Simulation summary

According to r2SCAN+rVV10, a (111) superlattice of rock-salt MgO and BeO (4 and 2 cation planes in turn, stress-free) (remark: not checked against measurements; the rock-salt cell is partly reconstructed) has an energy with respect to 0.667 rock-salt MgO + 0.333 wurtzite BeO of 241.1 meV per formula unit.

At the DFT-PBEsol level, a (110) superlattice of rock-salt MgO and BeO (2 and 1 cation planes in turn, stress-free) (remark: not checked against measurements) shows an energy with respect to 0.667 rock-salt MgO + 0.333 wurtzite BeO of 305.5 meV per formula unit.